Formula & Space group & System & Functional & Remark & Result & expt. \\
\hline
MgNiGa & Imma & - & r²SCAN & - & shear modulus of elasticity 69 GPa; Young's modulus E 171 GPa & - \\
Cd$_{4}$N$_{2}$Te & R3 & - & r2SCAN with independent particles and r2SCAN's gap, where absorption reaches 1 per μm & by direct transitions alone, 0.21 eV above the indirect gap & optical absorption edge taken at α = 1 μm⁻¹ 0.83 eV & - \\
tellurium(IV) oxide & P6$_{2}$ & - & HSE06, of the electrons alone, at long wavelengths & - & optical birefringence 0.248; n 1.990 & TeO2 (phase not stated): refractive index = 2.26 (at 633 nm, circularly polarised light); TeO2 (tellurite, Pbca): size of the birefringence = 0.35 (single crystal, at 671 nm) \\
NbWB2 & Amm2 & - & time-dependent LDA & - & energy of the dominant peak in the electron energy-loss spectrum from time-dependent DFT 25.0 eV & - \\
Lu2H5 & R-3m & - & r2SCAN+rVV10, from the optical spectrum & - & plasma frequency of the Drude term 3.98 eV & - \\
LiZnAl$_{6}$ & Fm-3m & - & PBEsol & - & formation energy from the elements 0.0 eV/atom & - \\
ScMgB & P-3m1 & - & r²SCAN & - & r2SCAN electron-phonon resistivity at room temperature in the lowest-resistivity direction 15.29 micro-ohm cm & - \\
CaNd$_{3}$ON$_{3}$ & P4/mmm & temperature: 600 & a constant relaxation time in r2SCAN with spin-orbit coupling & - & Seebeck coefficient α (no doping, 600 K) -92 μV K⁻¹ & - \\
NaHgPO$_{4}$ & Cmcm & - & r²SCAN & - & formation energy from the elements -1.9 eV/atom & - \\
ZrTiN$_{2}$ & R-3m & - & r²SCAN & - & r2SCAN electron-phonon resistivity at room temperature in the lowest-resistivity direction 19.04 micro-ohm cm; resistivity anisotropy ρ$_{max}$/ρ$_{min}$ (r2SCAN) 1.06; phonon-limited electrical resistivity at 77 K from the Ziman formula 1.81 micro-ohm cm; temperature coefficient of the phonon-limited resistivity at room temperature in r2SCAN 0.42 % per K; r2SCAN Drude scattering time τ at room temperature 4.4 fs; Drude plasma frequency calculated with r2SCAN 7.46 eV & - \\
TaW2 & P-3m1 & - & PBEsol, quasi-harmonic to first order & - & α$_{L}$ (directional mean, 300 K, PBEsol) 4.8 ppm/°C; mean linear CTE (300–1000 K, PBEsol) 5.1 ppm/°C; GGA-PBEsol mean Grüneisen coefficient at room temperature 1.67 & - \\
Cs$_{2}$Mg(CO$_{3}$)$_{2}$ & R-3m & - & r²SCAN & - & mass density 3.90 g cm⁻³; energy relative to competing phases 47 meV/atom; energy of cohesion 5.20 eV/atom & - \\
Cs$_{2}$HgS$_{2}$ & C2/m & - & r2SCAN+rVV10 & - & formation energy from the elements -1.0 eV/atom & - \\
Sc$_{4}$Au$_{3}$In & Im-3m & - & PBEsol, harmonic & - & PBEsol frequency of the lowest zone-center optical mode (imaginary given as negative) -37 1/cm; highest Γ-point phonon frequency without LO-TO splitting (PBEsol) 265 1/cm; lowest cell-doubling zone-boundary phonon frequency from PBEsol (imaginary frequencies given as negative) -9 1/cm; largest imaginary phonon frequency from PBEsol (shown as negative, 0 if none) -37 1/cm; maximum phonon frequency (PBEsol) 265 1/cm & - \\
BaHf(BO3)2 & R-3c & - & r²SCAN & - & mass density 5.53 g cm⁻³; energy relative to competing phases -40 meV/atom; energy of cohesion 6.99 eV/atom & - \\
Pt$_{3}$Bi$_{2}$Te$_{2}$ & R-3m & element: Pt & r2SCAN, with a core hole & - & mean Pt 4f7/2 BE (with core hole) 71.68 eV; range of Pt 4f7/2 core-level binding energies across sites 0.86 eV & - \\